{"compound": "lutetium niobium sulfide LuNbS4", "space_group": "C2/c, no. 15", "method": "r2SCAN meta-GGA", "mean nearest-neighbor distance d_NN(S) [Å]": 2.401}
{"compound": "Ag2CdSiSe2S2", "space_group": "Pc", "method": "HSE06 hybrid DFT", "mean nearest-neighbor distance d_NN(S) [Å]": 2.137, "mean nearest-neighbor distance d_NN(Se) [Å]": 2.283}
{"compound": "Ag4Ge2Te5S", "space_group": "Cm, no. 8", "method": "r2SCAN meta-GGA", "mean nearest-neighbor distance d_NN(S) [Å]": 2.336, "mean nearest-neighbor distance d_NN(Te) [Å]": 2.580}
{"compound": "Ga2In2TeS5", "space_group": "Cm, no. 8", "method": "r²SCAN+D3(BJ)", "mean nearest-neighbor distance d_NN(S) [Å]": 2.289, "mean nearest-neighbor distance d_NN(Te) [Å]": 2.574}
{"compound": "silver sulfide AgS2", "space_group": "Cc, no. 9", "method": "DFT (PBEsol)", "mean nearest-neighbor distance d_NN(S) [Å]": 2.069}
{"compound": "Lu2Nb2S3O5", "space_group": "P1", "method": "r2SCAN meta-GGA", "mean nearest-neighbor distance d_NN(S) [Å]": 2.414}
{"compound": "Cs4H4SeS3", "space_group": "Cm, no. 8", "method": "r2SCAN meta-GGA", "mean nearest-neighbor distance d_NN(S) [Å]": 1.344, "mean nearest-neighbor distance d_NN(Se) [Å]": 1.468}
{"compound": "Ca4Si2SeS7", "space_group": "Pm, no. 6", "method": "r2SCAN meta-GGA", "mean nearest-neighbor distance d_NN(S) [Å]": 2.132, "mean nearest-neighbor distance d_NN(Se) [Å]": 2.290}
{"compound": "ordered Sb2Te2.75S0.25", "space_group": "Pm, no. 6", "method": "r²SCAN+D3(BJ)", "mean nearest-neighbor distance d_NN(S) [Å]": 2.523, "mean nearest-neighbor distance d_NN(Te) [Å]": 2.874}
{"compound": "Ga2S5", "space_group": "C2/m", "method": "r²SCAN+D3(BJ)", "mean nearest-neighbor distance d_NN(S) [Å]": 2.294}
{"compound": "In2Al4Se5S", "space_group": "Cm", "method": "r²SCAN+D3(BJ)", "mean nearest-neighbor distance d_NN(S) [Å]": 2.327, "mean nearest-neighbor distance d_NN(Se) [Å]": 2.423}
{"compound": "Ag2BaSiTeS2Se", "space_group": "Cm, no. 8", "method": "r2SCAN meta-GGA", "mean nearest-neighbor distance d_NN(S) [Å]": 2.118, "mean nearest-neighbor distance d_NN(Te) [Å]": 2.519}
{"compound": "SnCuYSe2S", "space_group": "Cc, no. 9", "method": "DFT (PBEsol)", "mean nearest-neighbor distance d_NN(S) [Å]": 2.285, "mean nearest-neighbor distance d_NN(Se) [Å]": 2.443}
{"compound": "V2Li2SeS5", "space_group": "P1, no. 1", "method": "HSE06 hybrid DFT", "mean nearest-neighbor distance d_NN(S) [Å]": 2.140}
{"compound": "NbTl2FrSe3S", "space_group": "Cm, no. 8", "method": "r2SCAN meta-GGA", "mean nearest-neighbor distance d_NN(S) [Å]": 2.261, "mean nearest-neighbor distance d_NN(Se) [Å]": 2.420}
{"compound": "ordered Zr0.5Ti0.5S3", "space_group": "Pm, no. 6", "method": "r²SCAN+D3(BJ)", "mean nearest-neighbor distance d_NN(S) [Å]": 2.210}